Simulation summary

Calculations on the reaction Si-O + H2O → Si-OH + H-O of one molecule with one Si-O bond in organosilicate glass (SiCOH) with CH3/Si = 1/3 (Si30C10O55H30 model) (at one 1.6 Å bond picked as typical, with the attacked Si bonded to 4 O, and the leaving O to 2 Si at an angle of 145° to the bond) with r2SCAN+rVV10 (remark: the glass is a bond-switching model) yield a zero-point shift in the energy of the molecular precursor state at the bond (free gas and empty glass as reference) of 0.08 eV, a ZPE correction to the barrier measured from the separated reactants (free gas and empty glass) of 0.01 eV and a zero-point energy correction to the reaction energy (relative to the free gas and the empty glass) of 0.12 eV.

Calculations on the reaction Si-O + H2O → Si-OH + H-O of one molecule with one Si-O bond in amorphous SiOₓ with x = 1.5 (modelled as Si44O66) (at one 1.63 Å bond picked for a low product, with the attacked Si bonded to 4 O, and the leaving O to 2 Si at an angle of 153° to the bond) with r2SCAN+rVV10 (remark: the glass is a bond-switching model) yield a zero-point shift in the energy of the molecular precursor state at the bond (free gas and empty glass as reference) of 0.10 eV, a ZPE correction to the barrier measured from the separated reactants (free gas and empty glass) of 0.00 eV and a zero-point energy correction to the reaction energy (relative to the free gas and the empty glass) of 0.11 eV.

Calculations on the reaction Si-O + NH3 → Si-NH2 + H-O of one molecule with one Si-O bond in amorphous phase of Si2N2O (at one 1.64 Å bond picked as typical, with the attacked Si bonded to 1 O and 3 N, and the leaving O to 2 Si at an angle of 114° to the bond) with r2SCAN+rVV10 (remark: a learned potential made the glass; other bonds change too) yield a zero-point shift in the energy of the molecular precursor state at the bond (free gas and empty glass as reference) of 0.19 eV.

Calculations on the reaction Si-O + H2O → Si-OH + H-O of one molecule with one Si-O bond in amorphous carbon-doped silicon oxide (SiCOH) with a methyl/Si molar ratio of unity (represented by Si22C22O33H66) (at one 1.63 Å bond picked as typical, with the attacked Si bonded to 3 O and 1 C, and the leaving O to 2 Si at an angle of 130° to the bond) with r2SCAN+rVV10 (remark: the glass is a bond-switching model) yield a zero-point shift in the energy of the molecular precursor state at the bond (free gas and empty glass as reference) of 0.08 eV, a ZPE correction to the barrier measured from the separated reactants (free gas and empty glass) of 0.00 eV and a zero-point energy correction to the reaction energy (relative to the free gas and the empty glass) of 0.11 eV.

With r2SCAN+rVV10, we obtain for the reaction Si-O + H2O → Si-OH + H-O of one molecule with one Si-O bond in amorphous MgSiO3 (at one 1.6 Å bond picked for a low transition state, with the attacked Si bonded to 4 O, and the leaving O to 1 Si and 3 Mg at angles of 116°, 118° and 139° to the bond) (remark: a learned potential made the glass; other bonds change too; counted from a lower form of the glass) a zero-point shift in the energy of the molecular precursor state at the bond (free gas and empty glass as reference) of 0.12 eV.

Calculations on the reaction Si-O + H2O → Si-OH + H-O of one molecule with one Si-O bond in amorphous Y2Si2O7 (at one 1.64 Å bond picked as typical, with the attacked Si bonded to 4 O, and the leaving O to 1 Si and 2 Y at angles of 97° and 124° to the bond) with r2SCAN+rVV10 (remark: a learned potential made the glass; other bonds change too) yield a zero-point shift in the energy of the molecular precursor state at the bond (free gas and empty glass as reference) of 0.14 eV and a zero-point energy correction to the reaction energy (relative to the free gas and the empty glass) of 0.11 eV.

Calculations on the reaction Hf-O + NH3 → Hf-NH2 + H-O of one molecule with one Hf-O bond in amorphous phase of HfO2 (at one 3.55 Å bond picked for a low transition state, with the attacked Hf bonded to 6 O, and the leaving O to 3 Hf at angles of 85°, 95° and 126° to the bond) with r2SCAN+rVV10 (remark: a learned potential made the glass; other bonds change too; counted from a lower form of the glass) yield a zero-point shift in the energy of the molecular precursor state at the bond (free gas and empty glass as reference) of 0.10 eV.

Calculations on the reaction Si-C + H2O → Si-OH + H-C of one molecule with one Si-C bond in Si46N32C26H28 model of a-SiCN:H at 21 at% H (at one 1.91 Å bond picked for a low product, with the attacked Si bonded to 2 N and 2 C, and the leaving C to 1 H and 3 Si at angles of 84°, 114° and 122° to the bond) with r2SCAN+rVV10 (remark: the glass is a bond-switching model; this glass's gap and easiest reactions may be those of defects) yield a zero-point shift in the energy of the molecular precursor state at the bond (free gas and empty glass as reference) of 0.08 eV, a ZPE correction to the barrier measured from the separated reactants (free gas and empty glass) of -0.02 eV and a zero-point energy correction to the reaction energy (relative to the free gas and the empty glass) of 0.15 eV.

With r2SCAN+rVV10, we obtain for the reaction Si-O + H2O → Si-OH + H-O of one molecule with one Si-O bond in F-doped silicon oxide (SiOF) with 7 at.% F (amorphous Si36F8O68 model) (at one 1.63 Å bond picked as typical, with the attacked Si bonded to 4 O, and the leaving O to 2 Si at an angle of 130° to the bond) (remark: the glass is a bond-switching model) a zero-point shift in the energy of the molecular precursor state at the bond (free gas and empty glass as reference) of 0.14 eV, a ZPE correction to the barrier measured from the separated reactants (free gas and empty glass) of 0.01 eV and a zero-point energy correction to the reaction energy (relative to the free gas and the empty glass) of 0.12 eV.

With r2SCAN+rVV10, we obtain for the reaction Si-O + HF → Si-F + H-O of one molecule with one Si-O bond in CH2-bridged OSG (SiCOH) with CH2 at 25% of the bridging sites (modeled as Si32C16O48H32) (at one 1.63 Å bond picked for a low transition state, with the attacked Si bonded to 3 O and 1 C, and the leaving O to 2 Si at an angle of 138° to the bond) (remark: the glass is a bond-switching model) a zero-point shift in the energy of the molecular precursor state at the bond (free gas and empty glass as reference) of 0.07 eV and a zero-point energy correction to the reaction energy (relative to the free gas and the empty glass) of 0.11 eV.

With r2SCAN+rVV10, we obtain for the reaction Si-CH3 + HBr → Si-Br + CH4 of one molecule with one Si-CH3 bond in Si36N22C28H54 model of a-SiCN:H at 39 at% H (at one 1.88 Å bond picked for a low transition state, with the attacked Si bonded to 1 N and 3 C, and the leaving C to 3 H and 1 Si at angles of 106°, 112° and 116° to the bond) (remark: the glass is a bond-switching model) a zero-point shift in the energy of the molecular precursor state at the bond (free gas and empty glass as reference) of 0.05 eV, a ZPE correction to the barrier measured from the separated reactants (free gas and empty glass) of 0.01 eV and a ZPE correction to the reaction energy (relative to the free gas and the empty glass, by-product removed to the gas phase) of 0.08 eV.

With r2SCAN+rVV10, we obtain for the reaction Si-N + H2 → Si-H + H-N of one molecule with one Si-N bond in amorphous SiBCN containing 8 atomic percent hydrogen (modeled as Si28B24N54C8H10) (at one 1.97 Å bond picked for a low transition state, with the attacked Si bonded to 4 N, and the leaving N to 1 B and 3 Si at angles of 82°, 106° and 126° to the bond) (remark: the glass is a bond-switching model; this glass's gap and easiest reactions may be those of defects) a zero-point shift in the energy of the molecular precursor state at the bond (free gas and empty glass as reference) of 0.05 eV, a ZPE correction to the barrier measured from the separated reactants (free gas and empty glass) of 0.14 eV and a zero-point energy correction to the reaction energy (relative to the free gas and the empty glass) of 0.32 eV.

With r2SCAN+rVV10, we obtain for the reaction Si-O + H2O → Si-OH + H-O of one molecule with one Si-O bond in amorphous phase of Zn2SiO4 (at one 1.62 Å bond picked for a low transition state, with the attacked Si bonded to 4 O, and the leaving O to 1 Si and 2 Zn at angles of 95° and 142° to the bond) (remark: a learned potential made the glass; other bonds change too; includes a lasting rearrangement of the glass) a zero-point shift in the energy of the molecular precursor state at the bond (free gas and empty glass as reference) of 0.12 eV.

Calculations on the reaction Si-H + HF → Si-F + H2 of one molecule with one Si-H bond in amorphous hydrogenated silicon carbide (a-SiC:H) containing 42 at.% hydrogen (Si40C44H60 model) (at one 1.49 Å bond picked for a low transition state, with the attacked Si bonded to H at 1.49, C at 1.85, C at 1.93 and C at 1.97 Å, and the leaving H to 1 Si) with r2SCAN+rVV10 (remark: the glass is a bond-switching model) yield a zero-point shift in the energy of the molecular precursor state at the bond (free gas and empty glass as reference) of 0.06 eV, a ZPE correction to the barrier measured from the separated reactants (free gas and empty glass) of -0.02 eV and a ZPE correction to the reaction energy (relative to the free gas and the empty glass, by-product removed to the gas phase) of -0.14 eV.

With r2SCAN+rVV10, we obtain for the reaction Si-O + H2S → Si-SH + H-O of one molecule with one Si-O bond in low-k organosilicate glass (SiCOH) with a 2:3 CH3:Si ratio (Si27C18O45H54 supercell) (at one 1.63 Å bond picked for a low transition state, with the attacked Si bonded to 4 O, and the leaving O to 2 Si at an angle of 126° to the bond) (remark: the glass is a bond-switching model) a zero-point shift in the energy of the molecular precursor state at the bond (free gas and empty glass as reference) of 0.06 eV, a ZPE correction to the barrier measured from the separated reactants (free gas and empty glass) of 0.00 eV and a zero-point energy correction to the reaction energy (relative to the free gas and the empty glass) of 0.12 eV.

With r2SCAN+rVV10, we obtain for the reaction Si-N + NH3 → Si-NH2 + H-N of one molecule with one Si-N bond in amorphous hydrogenated silicon nitride (SiN:H) with 20 atomic percent hydrogen (simulation cell Si44N62H26) (at one 1.78 Å bond picked for a low transition state, with the attacked Si bonded to 1 H and 3 N, and the leaving N to 3 Si at angles of 107° and 120° to the bond) (remark: the glass is a bond-switching model) a zero-point shift in the energy of the molecular precursor state at the bond (free gas and empty glass as reference) of 0.13 eV and a zero-point energy correction to the reaction energy (relative to the free gas and the empty glass) of 0.09 eV.

Calculations on the reaction Si-OH + NH3 → Si-NH2 + H2O of one molecule with one Si-OH bond in amorphous SiO2 with one OH group to six Si (modelled as Si36O75H6) (at one 1.61 Å bond picked as typical, with the attacked Si bonded to 4 O, and the leaving O to 1 H and 1 Si at an angle of 123° to the bond) with r2SCAN+rVV10 (remark: the glass is a bond-switching model) yield a zero-point shift in the energy of the molecular precursor state at the bond (free gas and empty glass as reference) of 0.10 eV, a ZPE correction to the barrier measured from the separated reactants (free gas and empty glass) of 0.01 eV and a ZPE correction to the reaction energy (relative to the free gas and the empty glass, by-product removed to the gas phase) of -0.04 eV.

With r2SCAN+rVV10, we obtain for the reaction Zn-O + H2O → Zn-OH + H-O of one molecule with one Zn-O bond in amorphous phase of InGaZnO4 (at one 1.97 Å bond picked for a low transition state, with the attacked Zn bonded to 4 O, and the leaving O to 2 Zn and 2 In at angles of 84°, 113° and 166° to the bond) (remark: a learned potential made the glass; other bonds change too) a zero-point shift in the energy of the molecular precursor state at the bond (free gas and empty glass as reference) of 0.12 eV.

Calculations on the reaction Si-N + NH3 → Si-NH2 + H-N of one molecule with one Si-N bond in amorphous Si4O5N2 (at one 1.76 Å bond picked as typical, with the attacked Si bonded to 3 O and 1 N, and the leaving N to 3 Si at angles of 111° and 119° to the bond) with r2SCAN+rVV10 (remark: a learned potential made the glass) yield a zero-point shift in the energy of the molecular precursor state at the bond (free gas and empty glass as reference) of 0.11 eV and a zero-point energy correction to the reaction energy (relative to the free gas and the empty glass) of 0.12 eV.

With r2SCAN+rVV10, we obtain for the reaction P-O + H2 → P-H + H-O of one molecule with one P-O bond in BPSG with an atomic ratio B:P:Si = 3:2:14 (modeled as Si28B6P4O75) (at one 1.57 Å bond picked as typical, with the attacked P bonded to 4 O, and the leaving O to 1 P and 1 Si at an angle of 128° to the bond) (remark: the glass is a bond-switching model) a zero-point shift in the energy of the molecular precursor state at the bond (free gas and empty glass as reference) of 0.07 eV and a zero-point energy correction to the reaction energy (relative to the free gas and the empty glass) of 0.27 eV.

With r2SCAN+rVV10, we obtain for the reaction Si-O + H2O → Si-OH + H-O of one molecule with one Si-O bond in densified form of amorphous SiO2 (at one 1.64 Å bond picked for a low product, with the attacked Si bonded to 4 O, and the leaving O to 2 Si at an angle of 123° to the bond) (remark: the glass is a bond-switching model) a zero-point shift in the energy of the molecular precursor state at the bond (free gas and empty glass as reference) of 0.15 eV, a ZPE correction to the barrier measured from the separated reactants (free gas and empty glass) of 0.02 eV and a zero-point energy correction to the reaction energy (relative to the free gas and the empty glass) of 0.11 eV.

Calculations on the reaction Si-C + NH3 → Si-NH2 + H-C of one molecule with one Si-C bond in amorphous Si-O-C network in which 9% of the atoms are C and none are H (model stoichiometry Si42C10O64) (at one 2.05 Å bond picked for a low transition state, with the attacked Si bonded to 2 O and 2 C, and the leaving C to 4 Si at angles of 100°, 101° and 113° to the bond) with r2SCAN+rVV10 (remark: the glass is a bond-switching model) yield a zero-point shift in the energy of the molecular precursor state at the bond (free gas and empty glass as reference) of 0.15 eV, a ZPE correction to the barrier measured from the separated reactants (free gas and empty glass) of 0.05 eV and a zero-point energy correction to the reaction energy (relative to the free gas and the empty glass) of 0.14 eV.

Calculations on the reaction Si-O + NH3 → Si-NH2 + H-O of one molecule with one Si-O bond in amorphous SiOₓ with x = 1.75 (modelled as Si40O70) (at one 1.63 Å bond picked for a low transition state, with the attacked Si bonded to 4 O, and the leaving O to 2 Si at an angle of 140° to the bond) with r2SCAN+rVV10 (remark: the glass is a bond-switching model) yield a zero-point shift in the energy of the molecular precursor state at the bond (free gas and empty glass as reference) of 0.13 eV, a ZPE correction to the barrier measured from the separated reactants (free gas and empty glass) of 0.00 eV and a zero-point energy correction to the reaction energy (relative to the free gas and the empty glass) of 0.06 eV.

Calculations on the reaction Hf-O + HF → Hf-F + H-O of one molecule with one Hf-O bond in amorphous phase of Hf2Si2O5N2 (at one 1.89 Å bond picked as typical, with the attacked Hf bonded to 3 O and 2 N, and the leaving O to 1 Si and 1 Hf at an angle of 157° to the bond) with r2SCAN+rVV10 (remark: a learned potential made the glass) yield a zero-point shift in the energy of the molecular precursor state at the bond (free gas and empty glass as reference) of 0.07 eV.

With r2SCAN+rVV10, we obtain for the reaction Ge-O + HF → Ge-F + H-O of one molecule with one Ge-O bond in amorphous GeO2 (at one 1.76 Å bond picked as typical, with the attacked Ge bonded to O at 1.75, O at 1.76, O at 1.77 and O at 1.77 Å, and the leaving O to 2 Ge at an angle of 126° to the bond) (remark: a learned potential made the glass) a zero-point shift in the energy of the molecular precursor state at the bond (free gas and empty glass as reference) of 0.07 eV.

With r2SCAN+rVV10, we obtain for the reaction Mg-O + H2O → Mg-OH + H-O of one molecule with one Mg-O bond in amorphous phase of CaMgSi2O6 (at one 2.01 Å bond picked as typical, with the attacked Mg bonded to 6 O, and the leaving O to 1 Si, 2 Mg and 1 Ca at angles of 100°, 110° and 126° to the bond) (remark: a learned potential made the glass; other bonds change too) a zero-point shift in the energy of the molecular precursor state at the bond (free gas and empty glass as reference) of 0.14 eV.

Calculations on the reaction Si-Si + NH3 → Si-NH2 + H-Si of one molecule with one Si-Si bond in H12Si108 model of a-Si:H with 10% H (at one 2.37 Å bond picked as typical, with the attacked Si bonded to 4 Si, and the leaving Si to 4 Si at angles of 90°, 96° and 116° to the bond) with r2SCAN+rVV10 (remark: a learned potential made the glass; other bonds change too; some cells of the glass have a lower form) yield a zero-point shift in the energy of the molecular precursor state at the bond (free gas and empty glass as reference) of 0.12 eV and a zero-point energy correction to the reaction energy (relative to the free gas and the empty glass) of 0.00 eV.

Calculations on the reaction Si-O + NH3 → Si-NH2 + H-O of one molecule with one Si-O bond in PSG with a 1:8 P:Si atomic ratio (modeled as Si32P4O74) (at one 1.62 Å bond picked as typical, with the attacked Si bonded to 4 O, and the leaving O to 2 Si at an angle of 131° to the bond) with r2SCAN+rVV10 (remark: the glass is a bond-switching model) yield a zero-point shift in the energy of the molecular precursor state at the bond (free gas and empty glass as reference) of 0.09 eV, a ZPE correction to the barrier measured from the separated reactants (free gas and empty glass) of 0.09 eV and a zero-point energy correction to the reaction energy (relative to the free gas and the empty glass) of 0.11 eV.

With r2SCAN+rVV10, we obtain for the reaction Si-O + H2O → Si-OH + H-O of one molecule with one Si-O bond in amorphous phase of ZrSiO4 (at one 1.62 Å bond picked for a low product, with the attacked Si bonded to 4 O, and the leaving O to 1 Si and 2 Zr at angles of 90° and 171° to the bond) (remark: a learned potential made the glass; other bonds change too) a zero-point shift in the energy of the molecular precursor state at the bond (free gas and empty glass as reference) of 0.13 eV.

Calculations on the reaction Si-Si + HF → Si-F + H-Si of one molecule with one Si-Si bond in silicon-rich a-SiN:H ([H] = 13 at.%, cell composition Si52N56H16) (at one 2.56 Å bond picked for a low transition state, with the attacked Si bonded to 1 H, 2 N and 1 Si, and the leaving Si to 1 N and 3 Si at angles of 89°, 118° and 126° to the bond) with r2SCAN+rVV10 (remark: the glass is a bond-switching model) yield a zero-point shift in the energy of the molecular precursor state at the bond (free gas and empty glass as reference) of 0.06 eV and a zero-point energy correction to the reaction energy (relative to the free gas and the empty glass) of 0.06 eV.

With r2SCAN+rVV10, we obtain for the reaction Al-O + NH3 → Al-NH2 + H-O of one molecule with one Al-O bond in amorphous Al2O3 (at one 1.91 Å bond picked as typical, with the attacked Al bonded to 5 O, and the leaving O to 4 Al at angles of 91°, 92° and 156° to the bond) (remark: a learned potential made the glass; other bonds change too; the starting state may be no true minimum) a zero-point shift in the energy of the molecular precursor state at the bond (free gas and empty glass as reference) of 0.19 eV.

With r2SCAN+rVV10, we obtain for the reaction Ti-O + H2 → Ti-H + H-O of one molecule with one Ti-O bond in amorphous phase of TiO2 (at one 1.87 Å bond picked for a low transition state, with the attacked Ti bonded to 5 O, and the leaving O to 3 Ti at angles of 101° and 124° to the bond) (remark: a learned potential made the glass; other bonds change too) a zero-point shift in the energy of the molecular precursor state at the bond (free gas and empty glass as reference) of 0.22 eV.